Task: estimate the BEEF-vdW result for tetragonal Ag1 Al1 Mg2 Se4 (I$\bar{4}$2m, tetragonal).
Answer: harmonic mean of the directional hole effective masses 1.668 m_e, G$_{VRH}$ 16.77 GPa, Hill Young's modulus E$_H$ 44.88 GPa, elastic modulus C$_{11}$ 61.71 GPa and elastic modulus C$_{12}$ 39.34 GPa

Q: What does HSE12+SOC give for rhombohedral ordered Zn$_{0.5}$Hg$_{0.5}$GeO$_3$ (R3, rhombohedral)?
A: The electron band mass is 0.22 m_e.

Q: What does MACE-MPA-0+D3(BJ) (machine-learned potential) give for triclinic ordered Cs$_{0.75}$Rb$_{0.25}$AsH (P1, triclinic) (at 1 GPa)?
A: The mean atomic volume is 24.5 Å³ per atom.

Q: What does HSE give for tetragonal Au1 Br1 Cs2 (P4/mmm, tetragonal)?
A: The mean atomic volume is 41.9 Å³ per atom.